Computed values

amorphous InGaZnO4 of low density (5.24 g/cm³), In atom (neighbours O at 2.00, 2.06, 2.11 and 2.14 Å; nearest metal Zn at 2.91 Å; 2.48 Å from the defect) at an O vacancy (charge +1; the missing O was bonded to 2 In and 1 Zn; nearest metals Zn at 1.9 Å, In at 2.3 Å, In at 2.5 Å, Ga at 3.1 Å and Ga at 3.8 Å) | LAK on r²SCAN geometries (remark: not checked against measurements; a learned potential made the glass; the isotropic part lacks core polarization; this form is never the stable one in HSE06) | isotropic hyperfine constant A$_{iso}$ of ¹¹⁵In: 51.0 MHz | weakest principal hyperfine coupling to the indium-115 nucleus: 47.0 MHz | A$_{mid}$(¹¹⁵In) (hyperfine principal value of intermediate magnitude): 48.0 MHz | ¹¹⁵In A-tensor principal value (largest by absolute value): 57.0 MHz